HSE run on interstitial H near the interface of HfO2/SiO2 on Si(001), 0.5 Å into the amorphous SiO2 from interface 4, the lower (001) face of Si against SiO2, bonded to 1 O at charge +1, bonded to 1 Si at charge -1 (remark: one site in one model; one charge is only metastable; its rebonding leaves an atom further out short of a bond; its depth differs with its charge; this method missed its lab check) finished: thermodynamic transition level ε(0/-1) relative to the Si valence band maximum = -0.23 eV, depth of the (0/-1) transition level below the Si conduction band edge = 1.36 eV, ε(0/-1) − E_VBM, a-HfO2 = 2.98 eV, trap level (0/-1) below E_C of a-HfO2 = 2.57 eV, ε(0/-1) − E_VBM, a-SiO2 = 3.55 eV, trap level (0/-1) below E_C of a-SiO2 = 3.92 eV
HISS run on extra hydrogen atom in an interstitial position near the (001) Si/SiO2 boundary (atomistic model 2), depth 1.1 Å in Si (interface 1), bonded to 2 Si in charge state +1 and to 1 Si in charge state -1 (remark: one site in one model; includes a wider rearrangement of the stack; its depth differs with its charge; the same calculation in HSE06 missed its lab check) finished: thermodynamic transition level ε(+1/-1) relative to the Si valence band maximum = 1.04 eV